Calculated properties

Calculations on RbPbBr3 [Pnma] with hybrid DFT (HSE06) yield a calculated band gap of 4.17 eV. Calculations on A-site-ordered perovskite CaCu₃V₄O₁₂ with DFT (r2SCAN) yield an enthalpy of formation of -2.20 eV/atom. With G₀W₀@r2SCAN (with r2SCAN's spin-orbit coupling added), we obtain for α-PdCl₂ [Pnnm, no. 58] a calculated spin-orbit-corrected G0W0 minimum direct gap of 2.97 eV and a calculated E_g,dir − E_g (G0W0+SOC) of 0.43 eV. With r2SCAN fit to orders, we obtain for CsNaFe₂O₄ [P2₁, no. 4] (transition: Néel) a Weiss temperature θ from a fit to spin-configuration energies of -2016 K, a magnon bandwidth from energy mapping of 201 meV and a spin-wave velocity (total-energy mapping) of 62.8 km s⁻¹.